Calculated properties

| Crystal | Symmetry | System | Functional | Remark | Surface energy relative to the bulk and H2 molecules [J/m²] |
|---|---|---|---|---|---|
| 4H-SiC | P63mc | (10-10) surface, 10.7 Å film, hydrogen-capped | PET-MAD-S 1.6+D3(BJ) (machine-learned potential) | - | 0.297 |
| ordered Sn₀.₅Ge₀.₅ | Pmna | (1 0 0) surface, d_slab = 8.6 Å, hydrogen termination | LDA | doubtful: it includes the strain energy of another functional's geometry | 0.317 |
| zincblende Si₀.₅Ge₀.₅ | - | (1 1 0) surface, d_slab = 9.8 Å, hydrogen termination | PBE | doubtful: it includes the strain energy of another functional's geometry | 0.219 |
| diamond cubic Si | Fd-3m | (001) surface, 4.1 Å film, hydrogen-capped | PET-OMat-S (machine-learned potential) | - | 0.373 |
| diamond-cubic Ge | Fd-3m | (111) surface, 16.6 Å film, hydrogen-capped | r2SCAN | doubtful: it includes the strain energy of another functional's geometry | 0.289 |
| SnSi2Ge3 | I-4m2 | (100) surface, 8.2 Å film, hydrogen-capped | PBEsol | doubtful: it includes the strain energy of another functional's geometry | 0.260 |
| SnGe3 | R3m | (11-20) surface, 8.3 Å film, hydrogen-capped | PBE+D3 | doubtful: it includes the strain energy of another functional's geometry | 0.462 |
| diamond (carbon) | - | (1 1 1) surface, d_slab = 8.2 Å, hydrogen termination | LDA | doubtful: it includes the strain energy of another functional's geometry | -1.060 |
| SiGe3 | P3m1 | (11-20) surface, 4.0 Å film, hydrogen-capped | PBE | - | 0.272 |
| ordered Ge₀.₂₅Si₀.₇₅ | P2₁/m | (0 1 0) surface, d_slab = 3.9 Å, hydrogen termination | SevenNet-0 (machine-learned potential) | - | 0.012 |
| Si₅C | I-4m2 | (1 0 0) surface, d_slab = 5.4 Å, hydrogen termination | MACE-MPA-0 (machine-learned potential) | - | -0.310 |
| ordered Si₀.₅Sn₀.₅ | Amm2 | (0 1 0) surface, d_slab = 12.7 Å, hydrogen termination | LDA | doubtful: it includes the strain energy of another functional's geometry | 0.235 |
| ordered Sn₀.₂₅Si₀.₇₅ | P3m1 | (11-20) surface, d_slab = 6.1 Å, hydrogen termination | PBE | doubtful: the reference from which the result counts may be unsound | 0.112 |
| ordered Sn₀.₂₅Si₀.₂₅Ge₀.₅ | P3m1 | (11-20) surface, d_slab = 8.2 Å, hydrogen termination | PET-OMAD-S (machine-learned potential) | - | 0.234 |
| SnGe2 | P-3m1 | (11-20) surface, 6.4 Å film, hydrogen-capped | PET-OMat-S (machine-learned potential) | - | 0.275 |